First-principles data

[TASK on r2SCAN geometries] ZnO (P63mc) with V on 6.25% of the Zn sites (2.6×10²¹ cm⁻³), periodic array of neutral dopants, at the undoped r2SCAN lattice, no spin-orbit coupling (remark: not checked against measurements; one dopant per cell can't show mixed charge states; dopant states pin the Fermi level, so the carrier count is an estimate): number of free electrons per dopant = 0.74
[r2SCAN with a full core hole] amorphous In-Ga-Zn-O (In:Ga:Zn = 2:1:1), O atom (neighbours Ga at 1.89 Å (which has 3 O), Zn at 1.98 Å (4 O), In at 2.09 Å (5 O); 2.6 Å from the defect) at an O vacancy (charge 0; the missing O was bonded to 2 In and 1 Ga; nearest metals Ga at 1.6 Å, In at 1.7 Å, In at 2.2 Å, Zn at 3.8 Å and In at 3.9 Å), 1 eV smearing, energy calibration from the experimental ZnO peak position (remark: not checked against measurements; a learned potential made the glass): peak cross-section of the O K-edge absorption (1st of 4 peaks) = 0.67 Mb, peak cross-section of the O K-edge absorption (2nd of 4 peaks) = 0.83 Mb, peak cross-section of the O K-edge absorption (3rd of 4 peaks) = 0.93 Mb, peak cross-section of the O K-edge absorption (4th of 4 peaks) = 0.46 Mb